DFT results

CsNdZnTe3 in No. 63; DFT (r2SCAN); ρ: 5.20 g/cm^3; energy relative to competing phases: -10 meV per atom; vs experiment: density 5.45 g/cm³ (orthorhombic, 153 K, calculated from X-ray cell)
(N2O)(SO2F2)3 in P1, (012) surface; r2SCAN+rVV10; γ_surf: 0.11 J m⁻²
cubic perovskite AgNiF3; r2SCAN+U; maximum local magnetic moment: 1.73 Bohr magnetons; saturation magnetisation μ_0M_s: 0.00 T; lowest energy among non-FM spin configurations, referenced to FM: -80 meV per magnetic atom
BiAsO3 in No. 33; DFT (r2SCAN); ρ: 6.45 g/cm^3; energy relative to competing phases: 40 meV per atom; E_coh: 4.04 eV per atom
CsCuThTe3 in Cmcm; hybrid DFT (HSE06); computed band-gap energy: 1.76 eV
Li2Pd2B in No. 127; DFT (r2SCAN); volume: 13.4 Å3/atom
Zr36O37 in No. 38; DFT (r2SCAN); net magnetic moment μ: 0.00 μB per atom
low-pressure Mg3BN3; r2SCAN+rVV10; ΔHf: -1.06 eV per atom